Task: estimate the PBEsol result for SeTeZn2 (space group P-4m2).
Answer: calculated band gap E_g 1.02 eV
As measured, ZnSe0.5Te0.5 (alloy, F-43m) has a band gap of 2.12 eV.